Simulation summary

When orthorhombic CaMn$_2$N$_2$ (calcium manganese nitride) (Imm2) is calculated with r2SCAN meta-GGA, the volume is 15 Å³/atom.